DFT results

According to r²SCAN+rVV10, a surface Ni atom (bonded to 6 Al and 3 Ni, and to C and Ni of the adsorbate; 0.1 Å above the adsorbate-free surface's top heavy atom; one of 2 alike) beside reacted Ni(CO)4 (split into C3NiO3 (on Al and Ni) and CO (on Ni)) on bare NiAl(110) surface (coverage 1.08 per nm²) (remark: other products may be lower) has a shortest bond length Ni-Al of 2.43 Å, a longest bond length Ni-Al of 2.66 Å, a shortest bond length Ni-Ni of 2.73 Å, a longest bond length Ni-Ni of 2.93 Å, a bond length Ni-C (to the adsorbate) of 1.84 Å and a bond length Ni-Ni (to the adsorbate) of 2.41 Å.